{"formula": "orthorhombic Cu2MgSiSe4", "sg": "Pmn2_1", "xc": "AMSET without the carriers' screening of phonons (r2SCAN's bands fitted to HSE06's, with spin-orbit coupling)", "AMSET-calculated hole mobility μh at 600 K [cm² V⁻¹ s⁻¹]": 16, "p-type PF_max (AMSET, 600 K) [μW/(cm K²)]": 9.3, "thermoelectric power from AMSET for 10¹⁹ holes/cm³ at 600 K [uV/K]": 397, "figure of merit zT at 600 K and optimal hole doping, using an assumed value of κl": 0.36, "μh (AMSET, 600 K, second-best axis) [cm² V⁻¹ s⁻¹]": 9, "1/τ_POP (holes, pure crystal, 600 K) [per ps]": 108.3}
{"formula": "orthorhombic Cu2CdSiSe2S2", "sg": "Pmn2_1", "case": "temperature: 600, bands: hse06, carriers: holes, doping: 19", "xc": "AMSET without the carriers' screening of phonons (r2SCAN's bands fitted to HSE06's, with spin-orbit coupling)", "AMSET-calculated hole mobility μh at 600 K [cm² V⁻¹ s⁻¹]": 9, "μh (AMSET, 600 K, second-best axis) [cm² V⁻¹ s⁻¹]": 5, "fraction of hole scattering due to polar phonons in the pure crystal at 600 K [%]": 96, "1/τ_POP (holes, pure crystal, 600 K) [per ps]": 166.2, "hole drift mobility μ computed using AMSET at a carrier density of 10¹⁹ cm⁻³ and 600 K [cm² V⁻¹ s⁻¹]": 8, "σ (p = 10¹⁹ cm⁻³, 600 K, AMSET) [S/cm]": 12}
{"formula": "In3GaP4", "sg": "P-43m", "xc": "AMSET without the carriers' screening of phonons (r2SCAN's bands fitted to HSE06's, with spin-orbit coupling)", "AMSET-calculated hole mobility μh at 600 K [cm² V⁻¹ s⁻¹]": 47, "p-type PF_max (AMSET, 600 K) [μW/(cm K²)]": 40.7, "thermoelectric power from AMSET for 10¹⁹ holes/cm³ at 600 K [uV/K]": 435, "figure of merit zT at 600 K and optimal hole doping, using an assumed value of κl": 1.09, "μh (AMSET, 600 K, second-best axis) [cm² V⁻¹ s⁻¹]": 47, "1/τ_POP (holes, pure crystal, 600 K) [per ps]": 57.3}
{"formula": "CuPt-ordered Ga2AsP", "xc": "AMSET without the carriers' screening of phonons (r2SCAN's bands fitted to HSE06's, with spin-orbit coupling)", "AMSET-calculated hole mobility μh at 600 K [cm² V⁻¹ s⁻¹]": 110, "p-type PF_max (AMSET, 600 K) [μW/(cm K²)]": 31.8, "thermoelectric power from AMSET for 10¹⁹ holes/cm³ at 600 K [uV/K]": 339, "figure of merit zT at 600 K and optimal hole doping, using an assumed value of κl": 0.81, "μh (AMSET, 600 K, second-best axis) [cm² V⁻¹ s⁻¹]": 141, "1/τ_POP (holes, pure crystal, 600 K) [per ps]": 32.4}
{"formula": "Cu2BeSnS4", "sg": "I-4", "case": "temperature: 600, bands: hse06, carriers: holes, doping: 19", "xc": "AMSET without the carriers' screening of phonons (r2SCAN's bands fitted to HSE06's, with spin-orbit coupling)", "AMSET-calculated hole mobility μh at 600 K [cm² V⁻¹ s⁻¹]": 18, "μh (AMSET, 600 K, second-best axis) [cm² V⁻¹ s⁻¹]": 17, "fraction of hole scattering due to polar phonons in the pure crystal at 600 K [%]": 95, "1/τ_POP (holes, pure crystal, 600 K) [per ps]": 92.2, "hole drift mobility μ computed using AMSET at a carrier density of 10¹⁹ cm⁻³ and 600 K [cm² V⁻¹ s⁻¹]": 13, "σ (p = 10¹⁹ cm⁻³, 600 K, AMSET) [S/cm]": 21}
{"formula": "BaInGeH", "sg": "P3m1", "xc": "AMSET without the carriers' screening of phonons (r2SCAN's bands fitted to HSE06's, with spin-orbit coupling)", "AMSET-calculated hole mobility μh at 600 K [cm² V⁻¹ s⁻¹]": 125, "p-type PF_max (AMSET, 600 K) [μW/(cm K²)]": 13.9, "thermoelectric power from AMSET for 10¹⁹ holes/cm³ at 600 K [uV/K]": 238, "figure of merit zT at 600 K and optimal hole doping, using an assumed value of κl": 0.44, "μh (AMSET, 600 K, second-best axis) [cm² V⁻¹ s⁻¹]": 177, "1/τ_POP (holes, pure crystal, 600 K) [per ps]": 53.5}
{"formula": "tetragonal BeCdSi2P4", "sg": "I-4", "xc": "AMSET without the carriers' screening of phonons (r2SCAN's bands fitted to HSE06's, with spin-orbit coupling)", "AMSET-calculated hole mobility μh at 600 K [cm² V⁻¹ s⁻¹]": 77, "p-type PF_max (AMSET, 600 K) [μW/(cm K²)]": 38.6, "thermoelectric power from AMSET for 10¹⁹ holes/cm³ at 600 K [uV/K]": 429, "figure of merit zT at 600 K and optimal hole doping, using an assumed value of κl": 1.14, "μh (AMSET, 600 K, second-best axis) [cm² V⁻¹ s⁻¹]": 80, "1/τ_POP (holes, pure crystal, 600 K) [per ps]": 32.9}
{"formula": "tetragonal AgZn2GaS4", "sg": "I-42m", "xc": "AMSET without the carriers' screening of phonons (r2SCAN's bands fitted to HSE06's, with spin-orbit coupling)", "AMSET-calculated hole mobility μh at 600 K [cm² V⁻¹ s⁻¹]": 6, "p-type PF_max (AMSET, 600 K) [μW/(cm K²)]": 11.7, "thermoelectric power from AMSET for 10¹⁹ holes/cm³ at 600 K [uV/K]": 507, "figure of merit zT at 600 K and optimal hole doping, using an assumed value of κl": 0.52, "μh (AMSET, 600 K, second-best axis) [cm² V⁻¹ s⁻¹]": 6, "1/τ_POP (holes, pure crystal, 600 K) [per ps]": 217.7}
{"formula": "rhombohedral ZnInAsSe", "sg": "R3m", "xc": "AMSET without the carriers' screening of phonons (r2SCAN's bands fitted to HSE06's, with spin-orbit coupling)", "AMSET-calculated hole mobility μh at 600 K [cm² V⁻¹ s⁻¹]": 55, "p-type PF_max (AMSET, 600 K) [μW/(cm K²)]": 10.9, "thermoelectric power from AMSET for 10¹⁹ holes/cm³ at 600 K [uV/K]": 300, "figure of merit zT at 600 K and optimal hole doping, using an assumed value of κl": 0.40, "μh (AMSET, 600 K, second-best axis) [cm² V⁻¹ s⁻¹]": 78, "1/τ_POP (holes, pure crystal, 600 K) [per ps]": 73.1}
{"formula": "rhombohedral Bi2MgTe4", "sg": "R-3m", "xc": "AMSET without the carriers' screening of phonons (r2SCAN's bands fitted to HSE06's, with spin-orbit coupling)", "AMSET-calculated hole mobility μh at 600 K [cm² V⁻¹ s⁻¹]": 22, "p-type PF_max (AMSET, 600 K) [μW/(cm K²)]": 5.7, "thermoelectric power from AMSET for 10¹⁹ holes/cm³ at 600 K [uV/K]": 216, "figure of merit zT at 600 K and optimal hole doping, using an assumed value of κl": 0.29, "μh (AMSET, 600 K, second-best axis) [cm² V⁻¹ s⁻¹]": 31, "1/τ_POP (holes, pure crystal, 600 K) [per ps]": 148.4}
{"formula": "orthorhombic CdZn3Se4", "sg": "Pmn2_1", "case": "temperature: 600, bands: hse06, carriers: holes, doping: 19", "xc": "AMSET without the carriers' screening of phonons (r2SCAN's bands fitted to HSE06's, without spin-orbit coupling)", "AMSET-calculated hole mobility μh at 600 K [cm² V⁻¹ s⁻¹]": 8, "μh (AMSET, 600 K, second-best axis) [cm² V⁻¹ s⁻¹]": 8, "fraction of hole scattering due to polar phonons in the pure crystal at 600 K [%]": 95, "1/τ_POP (holes, pure crystal, 600 K) [per ps]": 204.7, "hole drift mobility μ computed using AMSET at a carrier density of 10¹⁹ cm⁻³ and 600 K [cm² V⁻¹ s⁻¹]": 7, "σ (p = 10¹⁹ cm⁻³, 600 K, AMSET) [S/cm]": 11}
{"formula": "Bi2SnSe4", "sg": "R-3m", "xc": "AMSET without the carriers' screening of phonons (r2SCAN's bands fitted to HSE06's, with spin-orbit coupling)", "AMSET-calculated hole mobility μh at 600 K [cm² V⁻¹ s⁻¹]": 47, "p-type PF_max (AMSET, 600 K) [μW/(cm K²)]": 28.6, "thermoelectric power from AMSET for 10¹⁹ holes/cm³ at 600 K [uV/K]": 210, "figure of merit zT at 600 K and optimal hole doping, using an assumed value of κl": 0.92, "μh (AMSET, 600 K, second-best axis) [cm² V⁻¹ s⁻¹]": 46, "1/τ_POP (holes, pure crystal, 600 K) [per ps]": 119.3}
{"formula": "spinel cadmium thioaluminate", "sg": "Fd-3m", "xc": "AMSET without the carriers' screening of phonons (r2SCAN's bands fitted to HSE06's, with spin-orbit coupling)", "AMSET-calculated hole mobility μh at 600 K [cm² V⁻¹ s⁻¹]": 7, "p-type PF_max (AMSET, 600 K) [μW/(cm K²)]": 17.9, "thermoelectric power from AMSET for 10¹⁹ holes/cm³ at 600 K [uV/K]": 542, "figure of merit zT at 600 K and optimal hole doping, using an assumed value of κl": 0.77, "μh (AMSET, 600 K, second-best axis) [cm² V⁻¹ s⁻¹]": 7, "1/τ_POP (holes, pure crystal, 600 K) [per ps]": 226.6}
{"formula": "orthorhombic bismuth sulfide", "sg": "Pnma", "xc": "AMSET without the carriers' screening of phonons (r2SCAN's bands fitted to HSE06's, with spin-orbit coupling)", "AMSET-calculated hole mobility μh at 600 K [cm² V⁻¹ s⁻¹]": 2, "p-type PF_max (AMSET, 600 K) [μW/(cm K²)]": 6.4, "thermoelectric power from AMSET for 10¹⁹ holes/cm³ at 600 K [uV/K]": 500, "figure of merit zT at 600 K and optimal hole doping, using an assumed value of κl": 0.29, "μh (AMSET, 600 K, second-best axis) [cm² V⁻¹ s⁻¹]": 3, "1/τ_POP (holes, pure crystal, 600 K) [per ps]": 383.6}
{"formula": "tetragonal Al2GeTe", "sg": "I-42d", "xc": "AMSET without the carriers' screening of phonons (r2SCAN's bands fitted to HSE06's, with spin-orbit coupling)", "AMSET-calculated hole mobility μh at 600 K [cm² V⁻¹ s⁻¹]": 68, "p-type PF_max (AMSET, 600 K) [μW/(cm K²)]": 29.8, "thermoelectric power from AMSET for 10¹⁹ holes/cm³ at 600 K [uV/K]": 375, "figure of merit zT at 600 K and optimal hole doping, using an assumed value of κl": 0.86, "μh (AMSET, 600 K, second-best axis) [cm² V⁻¹ s⁻¹]": 73, "1/τ_POP (holes, pure crystal, 600 K) [per ps]": 42.1}
{"formula": "cubic Mg3HgSe4", "sg": "P-43m", "xc": "AMSET without the carriers' screening of phonons (r2SCAN's bands fitted to HSE06's, with spin-orbit coupling)", "AMSET-calculated hole mobility μh at 600 K [cm² V⁻¹ s⁻¹]": 4, "p-type PF_max (AMSET, 600 K) [μW/(cm K²)]": 6.4, "thermoelectric power from AMSET for 10¹⁹ holes/cm³ at 600 K [uV/K]": 473, "figure of merit zT at 600 K and optimal hole doping, using an assumed value of κl": 0.30, "μh (AMSET, 600 K, second-best axis) [cm² V⁻¹ s⁻¹]": 4, "1/τ_POP (holes, pure crystal, 600 K) [per ps]": 330.0}